Calculated properties

CaLaAsS (R3m) by r²SCAN → ε$_{s}$ 20.2
sodium magnesium antimonide NaMgSb (F-43m) by BEEF-vdW → conduction-band effective mass 0.09 m₀
strontium lead selenide SrPbSe$_{2}$ (R-3m) by r²SCAN → volume per atom 30.4 Å^3/atom
Cs$_{2}$SCl$_{4}$IBr (I4mm) by DD-r²SCANH → calculated E$_{g}$^dir 3.570 eV
intermetallic Sc$_{3}$Ir$_{2}$Tl (P4/mmm) by PET-OMat-S (machine-learned potential) → highest zone-center phonon frequency of the computed cell 315.8 cm-1
In3Al4P4As3 (R3m) by PBEsol → calculated E$_{g}$^dir 0.875 eV
intermetallic Nb$_{8}$Mn (I4/mmm) by PBEsol → average DOS within approximately ±0.2 eV of the Fermi level 1.157 states/eV per atom, modulus of rigidity (Hill average) 31.71 GPa, E$_{VRH}$ 90.13 GPa, single-crystal elastic constant C11 277.8 GPa, single-crystal elastic constant C12 140.8 GPa, single-crystal elastic constant C13 149.9 GPa
niobium tungsten ruthenium carbide Nb$_{2}$WRuC$_{4}$ (P3m1) by PBEsol → single-crystal elastic constant C33 777.7 GPa, single-crystal elastic constant C44 150.7 GPa, Poisson's ratio (Hill) 0.279, polycrystalline longitudinal elastic wave velocity v$_{l}$ 7.398 km/s, v$_{t}$ (polycrystal) 4.097 km/s, elastic-constant Debye temperature T$_{D}$ 618.5 K
LiLuC2O6 (R-3), +0.8% uniaxial strain along [0001] by CAM-B3LYP → calculated E$_{g}$^dir 10.50 eV
intermetallic W$_{2}$Rh$_{3}$Zn (P4/mmm) by optB86b-vdW → volume per atom 14.3 Å^3/atom
InBN$_{2}$ (P-4m2), uniaxial strain ∥ [001]: +1.5% by LDA+SOC → calculated E$_{g}$^dir 0.705 eV
intermetallic W$_{2}$IrNi (Pmm2), uniaxial strain ∥ [100]: +3% by PET-OMat-S (machine-learned potential) → strain energy 14.68 meV/atom, uniaxial stress (+ tensile, − compressive) 10.43 GPa
In$_{2}$BiSbO$_{8}$ (Immm) by HSE06 → calculated E$_{g}$^dir 1.435 eV, directional harmonic mean hole mass ⟨1/m$_{h}$*⟩⁻¹ 1.539 m₀
Mg$_{2}$BN$_{2}$Br (C2/c) by r²SCAN (remark: without LO-TO splitting) → top zone-centre optical mode 1759 cm-1
RuNi (P-3m1) by HSE06 (remark: doubtful: it includes the strain energy of another functional's geometry) → formation energy per atom 0.23 eV atom⁻¹
barium calcium zinc germanide Ba$_{3}$CaZn$_{4}$Ge$_{4}$ (C2/m) by PBEsol → polycrystalline longitudinal elastic wave velocity v$_{l}$ 4.040 km/s, v$_{t}$ (polycrystal) 2.385 km/s, elastic-constant Debye temperature T$_{D}$ 267.9 K